First-principles data

Task: estimate the ωB97X-D3(BJ) result for the gas-phase protolysis ZrCl2F2 + HF → ZrClF3 + HCl.
Answer: Zr-Cl distance (reacting bond in the first reactant) 2.33 Å, Zr-Cl Mayer bond order (reacting bond in the first reactant) 1.06, Hirshfeld charge on the Zr in the first reactant 0.85 e, H-F distance (reacting bond in the second reactant) 0.93 Å and H-F Mayer bond order (reacting bond in the second reactant) 0.97

Q: What does rev-vdW-DF2 give for NH₂NH(ads) on Ir(211) at a preadsorbed hfac coverage of 1.6 nm⁻² (1.82 nm² cell, hfac: hexafluoroacetylacetonate) (remark: this method missed its lab check on clean surfaces; the clean surface's cell may differ in width)?
A: The change in adsorption energy from the clean surface (positive if weaker) is -0.17 eV.

Task: estimate the transition-state theory with Eckart tunneling on PW6B95-D3(BJ)//ωB97X-D3(BJ) (ωB97X-V for some structures) result for the gas-phase ligand exchange ReCl5 + SiH2I2 → ReCl4I + SiH2ClI (remark: not checked against measurements; strong spin-orbit coupling is left out).
Answer: log10 of the rate constant in cm³ molecule⁻¹ s⁻¹ (100 °C, high-pressure limit) -21.2, log10 of the rate constant in cm³ molecule⁻¹ s⁻¹ (200 °C, high-pressure limit) -20.0, log10 of the rate constant in cm³ molecule⁻¹ s⁻¹ (300 °C, high-pressure limit) -19.1 and log10 of the rate constant in cm³ molecule⁻¹ s⁻¹ (400 °C, high-pressure limit) -18.5

Q: What does r²SCAN give for Zn_i in amorphous SnO₂ (in charge state +2, mean value across supercells) (remark: a learned potential made the glass)?
A: The Bader charge of Zn (at the transition state of migration) is 1.27 e, the net spin moment (at the transition state of migration) is 0.0 μB, the distance from Zn to its nearest atom (at the transition state of migration) is 1.83 Å and the strain energy of the glass (at the transition state of migration) is 2.73 eV.

Task: estimate the optB86b-vdW result for a bilayer of H-WSeTe (Se-W-Te from the bottom) in AbA AcA stacking (stacking listed bottom to top, anions in uppercase) (remark: not checked against measurements).
Answer: electrostatic potential step (vacuum above minus below) 1284.4 mV

Task: estimate the r2SCAN on HSE06 geometries result for Ga on As's site next to a vacancy of As in zinc-blende GaAs in F-43m (charge +2, spin 1/2, about Cs symmetry, nucleus: As with 4 Ga at 2.43 to 2.46 Å, 4.02 Å from the atom with the most spin, mean of 2 alike) (remark: probably depends on the cell's size).
Answer: net spin on the atom (in its Voronoi cell) 0.022 electrons

Task: estimate the harmonic transition-state theory on optB88-vdW//rev-vdW-DF2 result for the reaction Ru(CO)5* → Ru(CO)4* + CO* on Ru(0001) precovered with 5.0 O per nm² (1.59 nm² cell) (remark: the same calculation in rev-vdW-DF2 missed its lab check on clean surfaces' barriers; may be too fast, as any rise to the separated fragments isn't counted).
Answer: log10 of the reaction probability per collision from the gas (300 °C, if the layer doesn't block it) 0.0

Q: What does r2SCAN+rVV10 give for the ligand transfer F* + Si(CH3)4 → CH3* + SiF(CH3)3, which hands CH3 to a top Hf atom (originally bonded to 6 F) on HfF₄(1̄11) (surface unit cell of 1.78 nm²)?
A: The C-Hf distance at the transition state (a bond that the reaction forms) is 2.31 Å, the Si-F distance at the transition state (a bond that the reaction forms) is 1.96 Å, the Si-C distance at the transition state (a bond that the reaction breaks) is 2.46 Å, the F-Hf distance at the transition state (a bond that the reaction breaks) is 2.01 Å and the lower bound on the transition state's imaginary frequency is 185 cm-1.

Q: What does r2SCAN+rVV10 give for the band of the antisymmetric Si-O stretch of O bonded to two Si (one mode per cell) at the reacting site after the step O-H* + SiMe3(NMe2) → O-SiMe3* + HNMe2 on trimethylsilylated α-cristobalite SiO₂(101) (2.4 OSiMe3/nm², 2.4 OH/nm²) (1.6 nm² supercell) (remark: such values missed their lab check in r2SCAN+rVV10; one of several forms of this termination; the product may have lower forms)?
A: The harmonic wavenumber is 1077 cm-1 and the harmonic wavenumber with D in place of H is 1078 cm-1.

Q: What does RPBE//rev-vdW-DF2 give for the reaction Al(CH3)2Cl* → Al(CH3)Cl* + CH3* on Al-terminated RuAl(100) precovered with 1.9 chd per nm² (1.61 nm² cell, chd: 1,3-cyclohexadiene)?
A: The activation barrier from the adsorbed reactant is 0.92 eV and the energy of the transition state relative to the gas-phase reactant is 0.44 eV.

Q: What does PBE0-D3(BJ)/SMD//B3LYP-D4 give for the aqueous oxidation of the Ge-Si bond of GeH2(OH)-SiH3 (a cluster model of SiGe) by H2O2 with HCl (3 further explicit waters, etchant at 1 mol/L, its parts already together, multistep oxidation) (remark: this method missed its lab check)?
A: The Gibbs energy of the reactant complex relative to the separated reactants (25 °C) is 8.3 kJ/mol, the Gibbs energy of the first intermediate relative to the separated reactants (with the bond whole, 25 °C) is 63.6 kJ/mol, the Gibbs energy of the second intermediate relative to the separated reactants (with the bond broken and nothing in its place, 25 °C) is 59.4 kJ/mol, the Gibbs energy of the third transition state relative to the separated reactants (Ge-O forms, O-O breaks and H transfer, 25 °C) is 87.5 kJ/mol and the Gibbs energy of the product complex relative to the separated reactants (25 °C) is -431.4 kJ/mol.

Task: estimate the harmonic transition-state theory on RPBE//rev-vdW-DF2 result for the reaction NiCp(NO)* → Ni(NO)* + (Cp)* on Al/Ni-terminated NiAl(110) precovered with 12.8 Al per nm² (0.94 nm² surface supercell) (remark: the surface itself rearranges; may be too fast, as any rise to the separated fragments isn't counted).
Answer: log10 of the forward rate constant in s⁻¹ (200 °C) 13.0, log10 of the forward rate constant in s⁻¹ (300 °C) 13.0, log10 of the forward rate constant in s⁻¹ (400 °C) 13.0 and log10 of the reaction probability per collision from the gas (300 °C) 0.0

Q: What does r²SCAN give for an In atom (bonded to 5 O; 3.26 Å from the defect) at an O vacancy holding one H (charge +1; as H on metal; the missing O was bonded to 1 In and 3 Zn; nearest metals Zn at 1.7 Å, In at 1.9 Å, Zn at 2.2 Å, Zn at 2.7 Å and In at 3.3 Å) in a-In-Zn-O (cation ratio In:Zn = 1:2) (remark: such values missed their lab check, which had only other elements; a learned potential made the glass)?
A: The quadrupole coupling C_Q of ¹¹⁵In is 275 MHz and the field-gradient asymmetry η is 0.81.

Task: estimate the r2SCAN+rVV10 result for polar orthorhombic (Pca21) ZrO2 with Y on 6.25% of the cation sites and Mo on 3.12% of the cation sites (stress-free, one quasi-random Zr29Y2MoO64 cell, uniform polarization reversal through the tetragonal structure).
Answer: mean travel of the anions relative to the cations 0.566 Å and effective charge of an anion over its travel -1.97 e

Q: What does B3LYP-D4/C-PCM give for the intermediate in the aqueous cleavage of the Ge-Ge bond of Ge(GeH3)3-GeH3 (a cluster model of germanium) by NH2O⁻ (3 further explicit waters, etchant at 1 mol/L, direct path with no adduct; at this point: with the bond broken and a new group on the center)?
A: The Ge-Ge distance (bond to the leaving group) is 4.681 Å, the Ge-O distance (new bond) is 1.877 Å and the angle between the new bond and the bond to the leaving group is 84 degrees.

Task: estimate the rev-vdW-DF2 result for Re_6 on single-layer MoSe₂ (most stable configuration found, no reaction with the surface) (remark: the same calculation in r2SCAN+rVV10 missed its lab check).
Answer: energy per atom relative to the bulk metal 3.14 eV and binding energy per atom against free atoms (positive if bound) 4.94 eV

Task: estimate the r²SCAN result for the Zn_Mg defect in B1 MgO (total magnetization (μB): 1 for q = +1, 0 for q = 0) (remark: one charge would lose its carrier to a band; from an extrapolated curve; such barriers missed their lab check, and real ones can be far lower).
Answer: classical capture barrier from the configuration-coordinate curves (hole capture at charge 0) 0.21 eV and Marcus capture barrier (hole capture at charge 0) 0.22 eV

Q: What does r2SCAN on r2SCAN+rVV10 geometries give for an O atom (bonded to O, and to Si of the surface) of intact adsorbed O3 on bare Si0.5Ge0.5(100), with buckled dimers (p(2×2)) (coverage 0.82 per nm²) (remark: one random arrangement of the alloy; at best metastable, as a reacted form is lower)?
A: The Bader charge of O (ground state) is -0.85 e.

Task: estimate the HSE06 on r2SCAN+rVV10 geometries result for polar orthorhombic (Pca21) Hf0.5Zr0.5O2 with Sr on 3.12% of the cation sites and compensating vacancies on 1.56% of the O sites ((001) film at 0% biaxial strain, one quasi-random Zr16Hf15SrO63 cell, lowest unconstrained path found for polarization reversal in 32 formula units).
Answer: calculated band gap (at the transition state) 5.24 eV

Task: estimate the r²SCAN result for a Ga atom (with a share of the trapped electrons; neighbours O at 1.87, 1.94 and 1.98 Å; nearest metal In at 2.69 Å; 2.42 Å from the defect) at interstitial H (charge -1; as a hydroxyl; nearest metals Ga at 2.4 Å, Ga at 2.7 Å, Ga at 2.7 Å, Zn at 2.7 Å and Zn at 2.7 Å) in amorphous oxide with a metal composition of In:Ga:Zn = 1:3:2 (remark: not checked against measurements; a learned potential made the glass; metals trap two of the electrons, and in HSE06 such forms are almost never as stable as charge +1; includes a lasting rearrangement of the glass; without the cell's charged background, about 0.2 eV higher per unit of positive charge; with the core hole its sign may differ).
Answer: initial-state Ga 1s binding-energy shift (relative to its element's mean in the defect-free film) 0.36 eV and initial-state Ga 1s binding-energy shift (relative to the same atom without the defect) 0.38 eV

Task: estimate the r²SCAN result for an O atom (bonded to 3 Ga; 2.96 Å from the defect) at an O vacancy (charge +2; the missing O was bonded to 3 Ga; nearest metals Ga at 1.8 Å, Ga at 2.3 Å, Ga at 2.4 Å, Ga at 2.5 Å and In at 3.5 Å) in a-In-Ga-O (cation ratio In:Ga = 1:5) (remark: such values missed their lab check; a learned potential made the glass).
Answer: quadrupole coupling C_Q of ¹⁷O 6.05 MHz and field-gradient asymmetry η 0.53

Q: What does r2SCAN+rVV10 give for the band of the W-O stretch of O bonded to Mo and W (mixed with the Mo-O stretch of O bonded to Mo and W; one mode per cell) at the reacting site after the step MoO2Cl2 → MoO2Cl* + Cl* on uncovered (110) face of tungsten (1.1 nm² supercell) (remark: the product may have lower forms)?
A: The mean length of the stretching bonds is 1.935 Å, the Cartesian force constant between the bond's two atoms (along the bond) is 10.9 eV/Å² and the share of the named motion in the band is 56 %.

Task: estimate the HSE result for the Irᵢ defect in β-Si₃N₄ (charge -2, spin 1/2, about C3h symmetry, nucleus: N with 3 Si at 1.73 to 1.79 Å, 2.57 Å from the atom with the most spin, mean of 3 alike) (remark: this charge is never the stable one).
Answer: principal ¹⁴N hyperfine value (smallest in size) 7.93 MHz, principal ¹⁴N hyperfine value (middle in size) 8.11 MHz, principal ¹⁴N hyperfine value (largest in size) 19.1 MHz and core-polarization part of the isotropic ¹⁴N hyperfine coupling -3.59 MHz

Task: estimate the harmonic transition-state theory on RPBE//rev-vdW-DF2 result for the elementary step SiH₃Cl* → SiH₂Cl* + H* on the Si termination of Mo₃Si(110) at 17.7 nm⁻² F precoverage (1.35 nm² surface supercell) (remark: the surface itself rearranges; the layer rearranges into a higher form than its reference, and a lower one may exist).
Answer: log10 of the backward rate constant in s⁻¹ (300 °C, per site at unit coverages) 1.2 and log10 of the reaction probability per collision from the gas (300 °C, if the layer doesn't block it) -36.8

Task: estimate the HSE result for a Si dangling bond with three N back-bonds and added SH near the Si₃N₄ interface on the polar faces of GaN (1.0 Å into amorphous Si₃N₄ from interface 2 (N face, (0001̄), of GaN)) (remark: one site in one model; the glass itself may hold the carrier; a lower structure may be missing; the passivant also bonds to other atoms; the passivant doesn't stay bonded at the defect; the defect moves or rebonds away from this site; this method missed its lab check).
Answer: transition level above valence band of GaN (+4/+2) 0.97 eV

Task: estimate the rev-vdW-DF2//r2SCAN+rVV10 result for the reaction O-Zr(NMe2)3* + H2O → O-Zr(NMe2)2(OH)* + HNMe2 (co-reactant's ligand exchange; following O-H* + Zr(NMe2)4 → O-Zr(NMe2)3* + HNMe2; the grafted Zr is bonded to one O and two OH of the surface) on hydroxyl-covered (0001) face of hexagonal La₂O₃ with an areal density of 10.0 OH nm⁻² (surface cell area 1.20 nm²) (remark: r2SCAN+rVV10 missed its lab check on barriers; a higher saddle may lie on the way; the saddle covers only a later part of the step).
Answer: activation barrier (from the start of the path) 0.58 eV, transition-state energy (relative to the separated reactants) -0.73 eV and overall barrier (largest rise from any state to a later one, desorption included) 0.65 eV

Q: What does PBEsol ΔSCF on r2SCAN+rVV10 geometries give for a surface Ti atom (bonded to H and 8 Si, and to C and Al of the adsorbate; level with the adsorbate-free surface's top heavy atom) beside reacted AlHMe2 (split into C2H6Al (on Si and Ti) and H (on Si and Ti)) on clean C54 TiSi₂(001) surface (adsorbate coverage of 0.64 per nm²) (remark: its lab check passed, but had no case like this; the thin slab distorts; the surface is metastable, as it has a lower form; other products may be lower)?
A: The core-level Ti 2p3/2 binding-energy shift (relative to the substrate's own line) is 0.56 eV.

Task: estimate the PBEsol on r2SCAN geometries result for cadmium diffusing by the vacancy mechanism in TiAl₃ in I4/mmm, No. 139 (Al-site species + V_Al pair, chemical-potential range cut off by elemental precipitation or spontaneous vacancies, stability against other compounds not imposed) (remark: the same calculation in r2SCAN missed its lab check; an upper bound; diffusion in real samples may be far faster).
Answer: activation energy of diffusion with equilibrium vacancies (Ti-rich) 2.68 eV and activation energy of diffusion with equilibrium vacancies (Al-rich) 3.22 eV

Task: estimate the HSE06 on r2SCAN geometries result for Ag interstitial at the perfect screw dislocation in Ge in Fd3̄m, No. 227 (Burgers vector 1/2⟨110⟩, line along ⟨110⟩, core structure: glide set, reconstructed with a double period, one defect per 16.1 Å of line) (remark: not checked against measurements; an electronic state is unsure).
Answer: most stable charge state (at the core, Fermi level 48% of the way up the gap) 1 e and most stable charge state (in the bulk, Fermi level 48% of the way up the gap) 1 e

Task: estimate the HSE06-D3(BJ)//r2SCAN+rVV10 result for the etch step HF(g) → F (on 1 In) + H (on 1 P) (HF splitting its H-F bond, starting over In and P) on bare InP(110) (1.47 nm² cell) (remark: not checked against measurements).
Answer: activation barrier (from the adsorbed state) 0.35 eV, transition-state energy (relative to the separated reactants) -0.25 eV and reverse barrier 0.39 eV

Q: What does LC-ωPBE-D3(BJ)/SMD//B3LYP-D4 with no outer waters give for the aqueous conversion of [Hg(C2O4)2(H2O)2]²⁻ (distorted square pyramidal, singlet, ligand bound by 3 carboxyl O) to [Hg(C2O4)2]²⁻ (tetrahedral, singlet, ligand bound by 4 carboxyl O) (balanced by liquid water; ligand, in any protonation state: oxalate) (remark: not checked against measurements)?
A: The standard Gibbs energy change at 25 °C is -25.5 kJ/mol.

Task: estimate the PBEsol at r2SCAN's lattice result for the O_P defect in zinc-blende GaP in F4̄3m, No. 216 (charge -1, Cs symmetry, local vibrational mode: the only one).
Answer: harmonic wavenumber (64-site cell, one k-point) 516 cm-1